LiMgCuSn (F-43m) / r²SCAN / magnetic moment per atom 0.00 Bohr magnetons per atom
Li5Ag4Sb3 (I-4m2) / r²SCAN / magnetic moment per atom 0.00 Bohr magnetons per atom